First-principles data

DFT (r2SCAN) predicts that Ge on Si's site next to N on Si's site in diamond cubic Si (space group Fd-3m) (charge +1, C3v symmetry, local vibrational mode: the only one, 2-fold degenerate) (remark: may depend on the cell's size and k-points) has a share of the mode's kinetic energy (on the defect's N) of 0.38, a share of the mode's kinetic energy (on a Si 1.96 Å from the defect's N, the highest in share of 3 such) of 0.05, a share of the mode's kinetic energy (on a Si 1.96 Å from the defect's N, the 2nd highest in share of 3 such) of 0.05 and a share of the mode's kinetic energy (on a Si 1.96 Å from the defect's N, the 3rd highest in share of 3 such) of 0.04.
r2SCAN+rVV10 predicts that a wurtzite-type Al0.67Sc0.33N(0001) capacitor with Ti-terminated TiN(111) electrodes at zero bias (8 cation planes thick, ordered alloy with zigzag chains of the rarer cation, rock-salt TiN strained to fit the film, single domain, with 1/3 N added for each outermost cation at its top interface, polarized toward the top interface, planes counted from the interface that the polarization points away from) (remark: not checked against measurements; the electrode is strained by up to 5.6%) has a mean cation Bader charge in cation plane 1 of 2.14 e, a mean cation Bader charge in cation plane 2 of 2.23 e, a mean cation Bader charge in cation plane 3 of 2.23 e, a mean cation Bader charge in cation plane 4 of 2.23 e, a mean cation Bader charge in cation plane 5 of 2.22 e and a mean cation Bader charge in cation plane 6 of 2.22 e.
optB88-vdW//rev-vdW-DF2 predicts that the loss of one H atom from adsorbed CHNH2 to the Rh(111) surface, leaving CNH2* and H* (remark: the same calculation in rev-vdW-DF2 missed its lab check) has an activation barrier from the adsorbed reactant of 0.49 eV.
LAK gives the O_C substitutional defect in the Ti3AlC(001)/m-HfO2(001)/Ti3AlC(001) heterostructure (2.1 Å inside the electrode from interface 1, at a site bonded to 6 Ti, 7.5×10¹³ per cm²) (remark: one site in one model) a Bader charge of the O atom of -1.54 e.
ωB97X-D3(BJ) predicts that gaseous Cu(CH3O)(acac) (acac: acetylacetonate) has a dipole moment of 4.07 D.
rev-vdW-DF2//r2SCAN+rVV10 gives tricarbonyl(cycloheptatriene)molybdenum adsorbed on a full inhibitor layer of trimethoxy(propyl)silane (bound by Si(nPr)(OMe)3 → SiC5H13O2* + CH2O* + ½ H2; 2.0 per nm²) on clean W(110) surface (1.48 nm² cell) (remark: not checked against measurements) a molecular adsorption energy (negative if bound) of -0.77 eV.
DFT (r2SCAN) gives V_Zn-mediated Si_Zn diffusion in ZnO (zinc(II) oxide) (path: the lowest for long-range travel within one plane, charge 0) (remark: a rival form or path lies close; not checked against measurements) a migration volume (positive if pressure raises the barrier) of -3.0 Å³, a slope of the migration barrier with tensile biaxial strain in the (001) plane of 12 meV/%, a slope of the migration barrier with tensile strain under uniaxial stress along [100] (minimum over orientations) of -10 meV/% and a slope of the migration barrier with tensile strain under uniaxial stress along [100] (maximum over orientations) of 25 meV/%.
HSE06-D3(BJ) on r2SCAN+rVV10 geometries predicts that atomic boron (one atom) on a pristine freestanding monolayer h-BN nanosheet (where it lands) has a net spin moment of 1 μB and a calculated gap between the filled and empty levels at Γ (in a periodic sheet of 72 atoms) of 2.51 eV.